First-principles data

r2SCAN+rVV10 predicts that orthorhombic RuB₂ (No. 62) has an E_form of -0.20 eV/atom.
r2SCAN+rVV10 predicts that cubic Dy₂O₃ has an E_form of -3.96 eV/atom. In experiments on Dy2O3 (Ia-3), the formation enthalpy is -1863.1 kJ/mol, or -3.8619 eV/atom (298 K).
r2SCAN predicts that orthorhombic Th₄ZnGa₃ (No. 44) has an E_form of -0.49 eV/atom.
r2SCAN+U predicts that LaCuO3 (Pm-3m) has an E_form of -2.25 eV/atom.
r2SCAN gives HfTi2C3 (P-3m1) an E_form of -0.97 eV/atom.
r2SCAN+rVV10 predicts that Li2SnGeS4 (I-42m) has an E_form of -0.87 eV/atom.
r2SCANh gives rhombohedral YMoF₆ (No. 148) an E_form of -3.56 eV/atom.
revTPSS predicts that cubic MoZn₃ (No. 221) has an E_form of -0.07 eV/atom.
r2SCAN gives NiRhB (C2/m) an E_form of -0.27 eV/atom.
r2SCAN predicts that Sc2OsAl (P4/mmm) has an E_form of -0.56 eV/atom.
r2SCAN predicts that rhombohedral CdZnTeSe (No. 160) has an E_form of -0.68 eV/atom.
r2SCANh predicts that Th2S3-type Ti2O3 (Pnma) has an E_form of -3.20 eV/atom. When Ti2O3 (β, R-3c) is measured, the formation enthalpy is -1520.9 kJ/mol (298 K).